Calculated properties

Formula & Space group & Functional & Result \\
\hline
SrRh$_{6}$Ge$_{4}$ & P$\bar{6}$m2, #187 & r2SCAN meta-GGA & rhodium 4d occupation number per atom 8.4; occupied Rh 4d band centre relative to E$_{F}$ -2.49 eV; germanium 4s occupation number per atom 1.4; occupied Ge 4s band centre relative to E$_{F}$ -9.26 eV; germanium 4p occupation number per atom 2.7; occupied Ge 4p band centre relative to E$_{F}$ -3.89 eV \\
Cs2NaTiOF5 & I4mm & r2SCAN meta-GGA & volume per atom 16.8 Å³/atom \\
Sc4AsP2S & P2/m & r2SCAN meta-GGA & ε$_{2}$^inter(3 eV) 11; ε$_{2}$^inter(5 eV) 9.3 \\
Ac$_{4}$Al$_{3}$VO$_{12}$ & Im$\bar{3}$m, #229 & r2SCAN+U & minimum aluminum–oxygen bond distance d$_{min}$ 1.89 Å; minimum vanadium–oxygen bond distance d$_{min}$ 2.00 Å; minimum actinium–oxygen bond distance d$_{min}$ 2.75 Å \\
CaTiNbIr$_{2}$ & I$\bar{4}$m2, #119 & r2SCAN meta-GGA & magnitude of the Ti quadrupole coupling constant 28.8 MHz; highest NQR transition frequency for Ti 6.17 MHz; electric field gradient V$_{zz}$ at Nb 8.80 ×10²¹ V/m²; electric field gradient asymmetry η at the niobium nucleus 0.00; magnitude of the Nb quadrupole coupling constant 68.1 MHz; highest NQR transition frequency for Nb 11.3 MHz \\
BaTeSe$_{2}$ & P2/m, #10 & r2SCAN+rVV10 shifted to the HSE06 gap & calculated E$_{onset}$ − E$_{g}$ 0.50 eV; E$_{onset}$ (direct absorption, α = 10/μm) 1.76 eV; absorption coefficient at 589 nm from direct transitions 20 per μm; theoretical maximum power conversion efficiency of a 0.5 μm thick solar cell from direct absorption 16.2 % \\
CoIrPt & I4mm & r2SCAN meta-GGA & avg. Im ε$_{inter}$ for λ from 800 to 2500 nm 79 \\
MnCu$_{5}$ & Cmmm, #65 & r2SCAN meta-GGA & saturation magnetization 0.67 T; spin polarization P at the Fermi energy -17 % \\
tetragonal C1 Mg1 Mn1 Ni2 & No. 123 & r2SCAN meta-GGA & electric field gradient V$_{zz}$ at C -1.34 ×10²¹ V/m²; electric field gradient asymmetry η at the carbon nucleus 0.00 \\
LiMg$_{2}$InTe$_{4}$ & I$\bar{4}$2m, #121 & HSE06 hybrid DFT & calculated VBM–CBM gap 2.68 eV \\
Tl$_{2}$ZnBr$_{4}$ & P2$_{1}$/m, #11 & r2SCAN+rVV10 & energy spacing of the two uppermost valence bands 0.04 eV \\
allabogdanite (Fe$_{2}$P) & Pnma, #62 & r2SCAN meta-GGA & resistivity × MFP, worst axis 55.0 ×10⁻¹⁶ Ω m²; degree of spin polarization of the current 36 % \\
Ba3Zn5Sc2O11 & F-43m & r2SCAN meta-GGA & bulk elastic modulus 114 GPa \\
CaAcAsTe & R3m & r2SCAN+rVV10 & actinium 6d occupation number per atom 2.0; actinium 5f occupation number per atom 0.4; centre of gravity of the occupied Ac 5f states with respect to the top of the valence band -2.14 eV; arsenic 4s occupation number per atom 1.6; centre of gravity of the occupied As 4s states with respect to the top of the valence band -8.95 eV; arsenic 4p occupation number per atom 4.3 \\
SrAg$_{2}$PuCl$_{8}$ & P$\bar{1}$, #2 & r2SCAN+rVV10 & VB1–VB2 splitting in the spin channel of the VBM 0.01 eV \\
SrNiF$_{4}$ & P2$_{1}$/c, #14 & r2SCAN+U & net magnetic moment μ 0.00 μ_B/atom \\